Computed values

We ran PET-OMat-S (machine-learned potential) on Sr2CaO3 (P-3m1, trigonal) and found that its volume is 16 Å³ per atom.

When Sc2Si3 (Imm2, orthorhombic) is calculated with HSE06, the volume is 18 Å³ per atom.

When Mg2Ge3S3Se2 (R-3m, rhombohedral) is calculated with HSE06, the volume is 20 Å³ per atom.

We ran rVV10 on LiTcCl6 (C2/m, monoclinic) and found that its volume is 22 Å³ per atom.